Within RPBE, substitutional W–V_Al pair diffusion along the Σ3 (111)[1-10] symmetric tilt grain boundary in CsCl-type IrAl (remark: not checked against measurements) is found to have a segregation energy from the same defect in bulk IrAl (negative if bound) of -0.69 eV.
diffusion of the interstitial H along the coincidence interface of IrAl(110) with O-terminated α-quartz SiO2(0001) (matched at 10:6 surface cells, rotated by 0°, SiO2 strained by 1.4% and -0.6%) was studied in DFT (r2SCAN) (remark: this method missed its lab check; an idealized interface), where its segregation energy from the same defect in bulk IrAl (negative if bound) equals -2.72 eV.